First-principles data

## Ba3SiS4O (space group R3m)
DD-r2SCANH results
calculated electronic band gap: 4.8 eV

## ilmenite-type cadmium metastannate, +1.2% (10-10) biaxial strain
HSE06 results
calculated electronic band gap: 2.7 eV
observed: unstrained CdSnO3 (ilmenite, R-3): band gap 3.07 eV

## PbO2 (space group Pnnm), at 1.5 GPa
PBEsol results
remark: doubtful: the gap is so narrow that the bands may be crossed or inverted
calculated electronic band gap: 0.0 eV
observed: PbO2 (β, P42/mnm) at ambient pressure: optical gap 1.7 eV

## VCo (space group Pm-3m), on the lattice of VRu
LDA results
calculated electronic band gap: 0.0 eV